Computed values

HSE06 at r2SCAN's lattice gives a pair made of a carbon dopant on an oxygen site and a calcium dopant on a zirconium site (C_O–Ca_Zr) in monoclinic zirconia (P21/c, No. 14) (charge state +4, 3-fold coordinated O site, C1 symmetry) a ⟨d(C–O)⟩ over 3 O neighbors of the defect C of 1.274 Å.
PBEsol at r2SCAN's lattice predicts that a pair made of a carbon dopant on an aluminum site and a lanthanum dopant on an aluminum site (C_Al–La_Al) in corundum (alumina) (defect charge +2, C1 point symmetry) has a ⟨d(C–O)⟩ over 3 O neighbors of the defect C of 1.298 Å.